Computed values

F-decorated O vacancy near the interface of amorphous HfO<sub>2</sub> on amorphous InGaZnO<sub>4</sub>, z = 5.7 Å into amorphous HfO<sub>2</sub>, with z = 0 at interface 1 by HSE06 (remark: one site in one model; shallow levels aren't counted) => lowest-formation-energy charge state across the whole amorphous InGaZnO<sub>4</sub> band gap 1 e
amorphous InGaZnO<sub>4</sub> cooled from the melt at 3 K/ps, Ga atom (bonded to 4 O at 1.79 to 1.98 Å), quenched structure 4, no defects by r2SCAN with semicore states (remark: such values missed their lab check; a learned potential made the glass) => ⁷¹Ga QCC (C_Q) 37.8 MHz
single Cs atom on free-standing ML 1H-WS<sub>2</sub> with a pair of nearest-neighbour vacant S columns, as adsorbed, periodic sheet model with 77 atoms by r2SCAN+rVV10 => HOMO energy relative to the vacuum level on the atom's side -4.40 eV, LUMO energy relative to the vacuum level on the atom's side -3.93 eV
wurtzite GaN (P63mc), vacancy of N, charge 0, spin 1/2, about Cs symmetry, nucleus: N with 4 Ga at 1.94 to 1.95 Å, 3.82 Å from the atom with the most spin, mean of 2 alike by DD-PBE0 on HSE06 geometries (remark: the sign means little, as η is near 1) => e²Qq/h (¹⁴N) 0.30 MHz
Al(acac)(CH<sub>3</sub>)<sub>2</sub> on the Mo(110) surface, acac: acetylacetonate by r2SCAN+rVV10//rev-vdW-DF2 (remark: the same calculation in rev-vdW-DF2 missed its lab check on binding energies; some starts fell apart, so it may be short-lived) => G<sub>ads</sub> (harmonic), 10 Pa, 200 °C -1.89 eV, G<sub>ads</sub> (harmonic), 10 Pa, 300 °C -1.55 eV, G<sub>ads</sub> (harmonic), 10 Pa, 400 °C -1.22 eV
methylated amorphous SiO2 (a model of SiOCH), with 2.8 Si-CH3 and 1.4 OH per nm², reaction O-H* + MoOF4 → O-MoF4(OH)*, 1.45 nm² cell by rev-vdW-DF2//r2SCAN+rVV10 (remark: r2SCAN+rVV10 missed its lab check on barriers; a higher saddle may lie on the way; an unconfirmed saddle; one patch of a glass that a learned potential made; the slab may have a lower form) => activation barrier from the adsorbed state 1.35 eV, ΔE<sub>TS</sub> (vs. separated reactants) 0.64 eV
(-111) facet of monoclinic HfO<sub>2</sub> hydroxylated to 2.3 terminal and 2.3 bridging OH sites per nm², band of the rock of CH2 bonded to C and Zn (one mode per cell) at the reacting site after the step O-H* + ZnEt2 → O-ZnEt* + C2H6, 1.3 nm² surface cell by rev-vdW-DF2 (remark: not checked against measurements; the product may have lower forms) => per-cell infrared absorption intensity for light polarized normal to the surface 22 km/mol
NiAl<sub>3</sub> (Pnma), Al-on-Ni antisite by r2SCAN => Ω<sub>rel</sub> (supercell size: 128 sites) 11.9 Å3
delta′-niobium nitride, geometry optimized at the r²SCAN level by r2SCAN + Boltzmann transport with a constant mean free path (remark: this method missed its lab check; a component's sign depends on the scattering that is assumed) => ordinary low-field Hall coefficient R<sub>H</sub> for B ∥ a at 295 K (negative for electrons) 5.51 ×10⁻¹⁰ m³/C, low-field ordinary Hall coefficient R<sub>H</sub> at 295 K for B ∥ c 3.54 ×10⁻¹⁰ m³/C, ordinary R<sub>H</sub> at 295 K (low-field limit, directional average, negative if electron-like) 4.86 ×10⁻¹⁰ m³/C
aqueous-phase conversion of [HfCl<sub>2</sub>(OH)<sub>2</sub>(H<sub>2</sub>O)<sub>2</sub>] to [HfCl<sub>3</sub>(OH)(H<sub>2</sub>O)<sub>2</sub>] with uptake of Cl⁻ and H⁺ and release of H<sub>2</sub>O by ωB97M-V/SMD//B3LYP-D4 with 12 explicit outer waters plus a DLPNO-CCSD(T) correction found without them (remark: not checked against measurements, and ωB97M-V/SMD's mean absolute error on binding constants is 1.8 log units) => log K value for the reaction at 25 °C 1.3
polar orthorhombic ZrO<sub>2</sub> (space group 29) with a cation-site Sn fraction of 18.8%, mechanically free, single Zr<sub>26</sub>Sn<sub>6</sub>O<sub>64</sub> SQS, monodomain, long axis as 1, polarization as 3, sign of P taken from the fluorite reference by LDA (remark: not checked against measurements; uncertain, as one strain is very soft) => piezoelectric modulus d<sub>33</sub> -5.5 pm/V, piezoelectric modulus d<sub>31</sub> -7.9 pm/V, piezoelectric modulus d<sub>32</sub> -1.8 pm/V, piezoelectric modulus d<sub>15</sub> -5.6 pm/V, piezoelectric modulus d<sub>24</sub> 5.2 pm/V
β-silicon nitride (P6<sub>3</sub>/m), complex of a Si-on-N antisite and a vacancy on the N sublattice, charge +1, C1 symmetry, atom: the defect's Si, with 1 N and 3 Si as neighbours by HSE06 at r2SCAN's lattice => Einstein frequency along the stiffest axis (all other atoms fixed) 533 cm-1
aluminum–ligand bond scission Al(CH<sub>3</sub>CH(CH<sub>2</sub>)CH<sub>3</sub>)F<sub>2</sub>* → AlF<sub>2</sub>* + CH<sub>3</sub>CH(CH<sub>2</sub>)CH<sub>3</sub>* on Al/Rh-terminated RhAl(110) by harmonic transition-state theory on optB88-vdW//rev-vdW-DF2 (remark: the same calculation in rev-vdW-DF2 missed its lab check on barriers) => log₁₀ of the forward rate constant k<sub>f</sub> (s⁻¹) at 200 °C 7.4, log₁₀ of the forward rate constant k<sub>f</sub> (s⁻¹) at 300 °C 8.3, log₁₀ of the forward rate constant k<sub>f</sub> (s⁻¹) at 400 °C 9.0, log10(k<sub>rev</sub>/s⁻¹) at 300 °C, per site at unit coverages 9.2, log₁₀ of the surface reaction probability per collision from the gas phase at 300 °C 0.0
Ru(10-11) with adsorbed O<sub>2</sub> by rev-vdW-DF2 (remark: this method missed its lab check on binding energies; some starts fell apart, so it may be short-lived) => G<sub>ads</sub> (harmonic), 10 Pa, 200 °C -1.25 eV, G<sub>ads</sub> (harmonic), 10 Pa, 300 °C -1.01 eV, G<sub>ads</sub> (harmonic), 10 Pa, 400 °C -0.77 eV
Al<sub>2</sub>O<sub>3</sub>(0001) (α phase, clean surface), surface Al atom (bonded to 3 O, and to F of the adsorbate; 0.5 Å above the adsorbate-free surface's top heavy atom; one of 2 alike) beside reacted SiF2 (split into Si (on O) and 2 × F (on Al)), θ = 0.73 nm⁻² by r2SCAN ΔSCF on r2SCAN+rVV10 geometries (remark: its lab check passed, but had no case like this; other products may be lower) => Al 2p3/2 CLS relative to the substrate component -0.41 eV, initial-state Al 2p3/2 chemical shift referenced to the substrate signal -1.04 eV, ΔBE_final(Al 2p3/2) vs. substrate peak 0.63 eV
t-phase ZrO<sub>2</sub> (P42/nmc) with 18.8% Sb (cation-site basis) and 4.69% compensating O vacancies (O-site basis), unstressed, disorder represented by a single Zr<sub>26</sub>Sb<sub>6</sub>O<sub>61</sub> quasirandom cell by r2SCAN+rVV10 (remark: this method missed its lab check; the tetragonal cell is distorted, and is tetragonal only on average) => relative energy with respect to the ferroelectric Pca2_1 phase -31.9 meV per formula unit